Within DFT (PBE), S2Zr (space group No. 225) (remark: doubtful) is found to have a density of states within about 0.2 eV of the Fermi energy of 0.124 states/eV per atom.

ZnB2CSi (space group Pmn21) (+2.4% uniaxial strain along [100], other dimensions held) was studied in DFT (PBEsol), where its density of states within about 0.2 eV of the Fermi energy equals 0.112 states/eV per atom, its total energy per atom referenced to zero strain equals 5.610 meV per atom and its uniaxial stress (+ tensile, − compressive) equals 6.033 GPa.

CGe (space group No. 8) (ε_[010] = +2.4%, uniaxial) was studied in DFT (PBEsol), where its density of states within about 0.2 eV of the Fermi energy equals 0.167 states/eV per atom, its total energy per atom referenced to zero strain equals 6.046 meV per atom and its uniaxial stress (+ tensile, − compressive) equals 6.967 GPa.

Within r2SCAN meta-GGA, NbZrCN (space group R3m) (on the lattice of HfZrCN) is found to have a density of states within about 0.2 eV of the Fermi energy of 0.347 states/eV per atom and a Fermi-surface average of vF of 6.361 10⁵ m/s.